{"compound": "C14H42CdN4O16", "space_group": "C2", "method": "r2SCAN+rVV10", "b-axis hole effective mass [m_0]": 4.1, "a-axis hole mass m_h,a [m_0]": 4.2}
{"compound": "C15H16Cl2N2Pd", "space_group": "P-1", "method": "r2SCAN+rVV10", "m_h* (10° from b*) [m_0]": 9.8, "hole band mass in a direction inclined at 11° to [100] [m_0]": 24}
{"compound": "CaRh2TeO6", "space_group": "R3", "method": "r²SCAN", "hole effective mass m_h* in the (001) plane [m_0]": 2.8, "c-axis hole mass m_h,c [m_0]": 7.4}
{"compound": "ScCmGe2O7", "space_group": "C2", "method": "r²SCAN", "b-axis hole effective mass [m_0]": 3.5, "hole eff. mass (14° from [101]) [m_0]": 5.4, "hole eff. mass (7° from [10−1]) [m_0]": 20}
{"compound": "K2SCl4", "space_group": "I4/mmm", "method": "r2SCAN+rVV10", "hole effective mass m_h* in the (001) plane [m_0]": 6.2}
{"compound": "N2S4O2", "space_group": "P-1", "method": "r2SCAN+rVV10", "hole band mass in a direction inclined at 7° to [100] [m_0]": 2.7, "effective hole mass along a direction 18 degrees from the crystallographic b axis [m_0]": 7.2, "m* of holes at 12° from the normal to (001) [m_0]": 21}
{"compound": "RbSnF3", "space_group": "Pmmn", "method": "r2SCAN+rVV10", "a-axis hole mass m_h,a [m_0]": 1.5, "b-axis hole effective mass [m_0]": 2.4, "c-axis hole mass m_h,c [m_0]": 32}
{"compound": "Cs3CuCd2F9", "space_group": "C2/m", "method": "r²SCAN", "b-axis hole effective mass [m_0]": 1.7, "hole eff. mass (19° from [10−1]) [m_0]": 4.2}
{"compound": "Bi5Ru2O12", "space_group": "C2/m", "method": "r²SCAN", "c-axis hole mass m_h,c [m_0]": 1.2, "m_h* (⊥ bc plane) [m_0]": 3.4, "b-axis hole effective mass [m_0]": 7.9}
{"compound": "SrCa2ZnO4", "space_group": "Cmcm", "method": "r²SCAN", "c-axis hole mass m_h,c [m_0]": 1.5, "a-axis hole mass m_h,a [m_0]": 3.0, "b-axis hole effective mass [m_0]": 6.2}
{"compound": "Li2NiMn2O6", "space_group": "Cmce", "method": "r2SCAN+U", "a-axis hole mass m_h,a [m_0]": 3.2, "b-axis hole effective mass [m_0]": 4.2}
{"compound": "MoP5O15", "space_group": "P21/m", "method": "r2SCAN+U+rVV10", "m_h at 11° to [001] [m_0]": 6.1, "hole effective mass m_h* at 11° from the (100) normal [m_0]": 12}
{"compound": "C15H14FeO4", "space_group": "Cc", "method": "r2SCAN+rVV10", "hole band mass in a direction inclined at 3° to [100] [m_0]": 33}
{"compound": "Ag14Mn2Te9", "space_group": "P-1", "method": "r2SCAN+rVV10", "m_h* (27° from b*) [m_0]": 0.18, "hole effective mass m_h* at 20° from the (100) normal [m_0]": 0.77, "hole eff. mass (14° from [011]) [m_0]": 1.1}
{"compound": "AgSeF5", "space_group": "Cc", "method": "r²SCAN", "m* of holes at 6° from the normal to (001) [m_0]": 5.5, "hole band mass in a direction inclined at 6° to [100] [m_0]": 15}
{"compound": "VF5", "space_group": "Pnma", "method": "r2SCAN+rVV10", "b-axis hole effective mass [m_0]": 14, "a-axis hole mass m_h,a [m_0]": 47}